Calculated properties

At the DFT (r2SCAN) level, the (010) surface of Hf2TiMoN2 (space group Amm2) (3.7 Å film) shows a density of electronic states g(E) within roughly 0.2 eV on either side of the Fermi level of 0.938 states/eV per atom.